When a sheet of SrBiS2F is calculated with HSE06@PBE, the calculated energy band gap is 1.15 eV. We ran vdW-DF-C09 on K2Na2OI2 (space group I4/mmm) (+2.4% biaxial strain parallel to (001)) and found that its calculated energy band gap is 1.46 eV. We ran DFT-LDA on NaAuTe (space group P6_3/mmc) (+0.5% uniaxial strain parallel to [0001]) and found that its calculated energy band gap is 0.00 eV. We ran HSE06@PBE on GaAlNP (space group Cm) (-1% biaxial strain parallel to (010)) and found that its calculated energy band gap is 1.07 eV. We ran hybrid DFT (HSE06) on InGaAs2 (space group P3m1) and found that its calculated energy band gap is 0.19 eV. In the lab, Ga0.5In0.5As (alloy, F-43m) shows a band gap of 0.72 eV (polycrystal, 300 K, direct, n = 5e16 to 2.5e18 cm-3, photoconductivity). When sodium magnesium trifluoride (space group Cmcm) (input structure: Cmcm, No. 63) is calculated with DFT (r2SCAN), the calculated energy band gap is 7.91 eV. We ran PBE+D3(BJ) on Sn3GeS2Se6 (space group P-3m1) (+0.8% biaxial strain parallel to (0001)) (remark: doubtful: the gap is so narrow that the bands may be crossed or inverted) and found that its calculated energy band gap is 0.05 eV. When Sr2ZrSnO6 (space group P4/m) is calculated with HSE06@PBE, the calculated energy band gap is 5.18 eV. When ZrO2 (space group P42/nmc) (-2.4% biaxial strain in the (110) plane) is calculated with GW (G0W0 from PBE), the calculated energy band gap is 5.33 eV. In the lab, unstrained ZrO2 (tetragonal, P42/nmc) shows a band gap of 5.8 eV. We ran DFT-LDA on CdZn2SSe2 (space group P3m1) and found that its calculated energy band gap is 1.25 eV. We ran HSE06@PBE on B2AlAs3 (space group Imm2) and found that its calculated energy band gap is 1.13 eV. When Al4NPAs2 (space group P-42m) (constrained to the Ga4NPAs2 lattice) is calculated with DFT (r2SCAN), the calculated energy band gap is 0.23 eV. When calcium dichloride (space group Pnnm) (constrained to the CaBr2 lattice) is calculated with GW (G0W0 from PBE), the calculated energy band gap is 7.78 eV. Measurements on unstrained CaCl2 (Pnnm) find a band gap of 10.5 eV (single crystal, XPS and quantum yield). We ran DFT (PBE) on Ag2CuSn (space group P3m1) (external pressure of 5 GPa) and found that its calculated energy band gap is 0.00 eV. We ran HSE06@PBE on h-BN (space group P63/mmc) (-3% biaxial strain in the (0001) plane) and found that its calculated energy band gap is 5.07 eV. In the lab, unstrained BN (h-BN, P63/mmc) shows a band gap of 5.97 eV (approximate). When RbH2PO3Te (space group Cm) is calculated with DFT (PBEsol), the calculated energy band gap is 2.83 eV. We ran DFT (PBE) on EuCo2Al9 (space group P6/mmm) (+1.5% uniaxial strain along [1-100]) and found that its calculated energy band gap is 0.00 eV. We ran HSE06@PBE on TlInSeTe (space group Ima2) (+2% (010) biaxial strain, out-of-plane dimension fixed) and found that its calculated energy band gap is 0.91 eV. We ran DFT-LDA on TiTaCu6 (space group Pmm2) and found that its calculated energy band gap is 0.00 eV. We ran PBE+U on Ta3VO10 (space group Pmm2) (constrained to the Ta3NbO10 lattice) and found that its calculated energy band gap is 1.19 eV. When β-LiAl (space group Fd-3m) (at 7.5 GPa) is calculated with rSCAN, the calculated energy band gap is 0.00 eV. As measured, LiAl (NaTl type, Fd-3m) at ambient pressure has a band gap of 0 eV (metallic, no gap). We ran DFT (r2SCAN) on WMoS3Te (space group P3m1) (+3% (0001) biaxial strain, out-of-plane dimension fixed) (remark: doubtful: the gap is so narrow that the bands may be crossed or inverted) and found that its calculated energy band gap is 0.08 eV. When SiGe (space group P-6m2) (external pressure of 2 GPa) is calculated with hybrid DFT (HSE06), the calculated energy band gap is 0.70 eV. As measured, Si0.5Ge0.5 (alloy, amorphous) has an optical gap of 1.43 eV (film, hydrogenated a-Si,Ge:H, about 50 at.% Ge, magnetron sputtered, Tauc plot). We ran mBJ on YGaO3 (space group C2/m) and found that its calculated energy band gap is 4.92 eV.